Calculated properties

With DFT-r2SCAN, we obtain for Ag3Sc3NpS8 (R-3m) a ΔEf with SOC of -1.482 eV atom⁻¹.
Calculations on tetragonal Ba2LaCo2TaO8 (P4/mmm, tetragonal) with DFT-r2SCAN yield a ΔEf with SOC of -2.732 eV atom⁻¹.
With DFT-r2SCAN, we obtain for trigonal SrErNpO6 (P-31c, trigonal) (remark: 4f levels left out) a ΔEf with SOC of -3.249 eV atom⁻¹.
With DFT-r2SCAN, we obtain for orthorhombic ErAcO3 (Pnma, orthorhombic) (remark: 4f levels left out) a ΔEf with SOC of -3.807 eV atom⁻¹.